When an O atom (bonded to 1 Ga and 3 Zn at 1.81 to 2.17 Å) in InGaZnO4 (amorphous) (quenched structure 4, no defects) is calculated with HSE06 on r2SCAN geometries (remark: such values missed their lab check; a learned potential made the glass), the quadrupole coupling C_Q of ¹⁷O is 2.38 MHz.